{"compound": "SiH3N(CH3)2(ads) on CoSi2(111) (Si-term., 1.8 PF3/nm² preadsorbed)", "system": "1.12 nm² cell", "method": "rev-vdW-DF2", "shortest bond from adsorbate N to surface Si [Å]": 2.15, "C-N bond length within the adsorbate [Å]": 1.50, "N-Si bond length within the adsorbate [Å]": 1.83, "longest Si-H bond length within the adsorbate [Å]": 1.50}
{"compound": "iPr-dad adsorbed on Ni/Si-terminated NiSi(010) (axes b < a < c)", "system": "iPr-dad: 1,4-diisopropyl-1,4-diazabutadiene", "method": "rev-vdW-DF2", "shortest bond from adsorbate N to surface Si [Å]": 1.84, "shortest bond from adsorbate N to surface Ni [Å]": 2.16, "shortest bond from adsorbate C to surface Si [Å]": 1.97, "longest C-C bond length within the adsorbate [Å]": 1.53, "longest C-N bond length within the adsorbate [Å]": 1.51}